First-principles data

| compound | space group | case | theory | remark | result |
|---|---|---|---|---|---|
| Ba3Ge2Si2Te | #11 | neutral Te vacancy defect, Te-rich growth conditions | r²SCAN+rVV10 | - | energy of formation 4.10 eV |
| LaPtGe(105) surface | #109 | - | DFT-PBEsol | - | surface energy γ 1.23 J/m^2 |
| Sn9As6OS2(2-1-11) surface | #157 | - | DFT-r2SCAN | perhaps lowered by a distortion | surface energy γ 0.23 J/m^2 |
| CaY2Th4Se12 | #162 | - | r²SCAN+rVV10 | - | mean atomic volume 32.1 Å3/atom |
| CsKSiAs2 | C2/m | - | r²SCAN+rVV10 | - | total magnetic moment per atom 0.00 Bohr magnetons per atom |
| Zr5Al13Ge2 | #82 | - | DFT-r2SCAN | - | bulk modulus B_0 110 GPa |
| Cu17AlP9(100) surface | #119 | - | DFT-r2SCAN | - | surface energy γ 0.78 J/m^2 |
| Mg3V2O8 | I-4 | - | r²SCAN+U | - | bulk modulus B_0 116 GPa |